MnNi3Zn4 (space group P4/mmm, no. 123) by DFT-PBEsol => V/N 11.8 Å3/atom
W2S3Se (space group P3m1) by DFT (LDA) => V/N 17.7 Å3/atom
CdHgS2 (space group Pmc21), 1 + 1 superlattice by PET-MAD-S 1.6 (machine-learned potential) => V/N 25.8 Å3/atom
WHfO4 (space group Cmmm, no. 65) by DFT-PBE => V/N 12.2 Å3/atom